compound, space group, system, method, remark, result, expt.
Al6N5P, P31m, +1.2% biaxial strain in the (0001) plane, DFT-r2SCAN, -, lowest optical phonon at the zone centre (negative if imaginary) 213.2 cm⁻¹; mean lattice thermal conductivity at 300 K 68.24 W/(m K); lattice thermal conductivity across the c axis at 300 K 64.63 W/(m K); lattice thermal conductivity along the c axis at 300 K 75.48 W/(m K); mean lattice thermal conductivity at 300 K with a single isotope of each element 68.27 W/(m K), -
CsMgSbBr₆, "P312, #149", under 3 GPa pressure, DFT-PBEsol, -, lowest optical phonon at the zone centre (negative if imaginary) -30.52 cm⁻¹; mean electronic relative permittivity 4.150; long-wavelength refractive index (mean over directions) 2.037; birefringence (extraordinary less ordinary index) -0.103, -
β-zirconium monosilicide, -, -, HSE12s, -, theoretical band gap 0.00 eV, "ZrSi (phase not stated): band gap 0 eV (metallic, no gap)"
BeCdGe₂Bi₄, "I4̄, #82", -, PET-OMat-S (machine-learned potential), -, shear modulus (Hill average) 15.47 GPa; Young's modulus (Hill average) 40.91 GPa; elastic constant C11 49.98 GPa; elastic constant C12 32.76 GPa; elastic constant C13 31.56 GPa; elastic constant C33 53.76 GPa, -
InGa₃AsBi₃, "Amm2, #38", +1% isotropic strain within the (001) plane, r2SCAN+rVV10, -, "energy relative to the unstrained cell 1.141 meV/atom; mean in-plane stress, positive in tension 0.616 GPa", -
CaMg₃H₄N₄, "P2, #3", -, DFT-HSE06, -, theoretical band gap 3.50 eV, -
TaVCo6, Cmmm, -, AM05, doubtful, density of states within about 0.2 eV of the Fermi level 1.132 states/eV per atom; spin polarisation near the Fermi level -45.68 %; largest spin moment on one atom 1.019 μB, -
Sc3Zn2Ga, P-3m1, +1.6% biaxial strain in the (0001) plane, DFT-r2SCAN, without LO-TO splitting, highest zone-center phonon 237 cm-1, -
Sc₅RuAl₄, "P4/mmm, #123", -, AM05, -, density of states within about 0.2 eV of the Fermi level 0.398 states/eV per atom, -
RbAlC₂O₆, "R3̄, #148", -, DFT-PBEsol, without LO-TO splitting, highest zone-center phonon 1439 cm-1, -
HfZr₂SeS₅, "Cm, #8", -, HSE06+D3, -, theoretical band gap 1.71 eV, -
Hf₃S, "R3̄c, #167", -, DFT-HSE06, -, theoretical band gap 0.00 eV, -
InAuI₂, "C2/m, #12", -, AM05, without LO-TO splitting, highest zone-center phonon 196 cm-1, -
TaNbPd₃, "Cmcm, #63", lattice parameters set to TaNbAu₃ values, DFT-PBEsol, -, lowest optical phonon at the zone centre (negative if imaginary) 64.16 cm⁻¹, -
SrZn₅, "P6/mmm, #191", -, AM05, -, density of states within about 0.4 eV of the Fermi level 0.360 states/eV per atom, -
K2NiF4-type Rb₂MgF₄, "I4/mmm, #139", -, DFT-r2SCAN, -, lowest optical phonon at the zone centre (negative if imaginary) 84.68 cm⁻¹; mean lattice thermal conductivity at 300 K 3.474 W/(m K); lattice thermal conductivity across the c axis at 300 K 4.107 W/(m K); lattice thermal conductivity along the c axis at 300 K 2.208 W/(m K); mean lattice thermal conductivity at 300 K with a single isotope of each element 3.494 W/(m K), -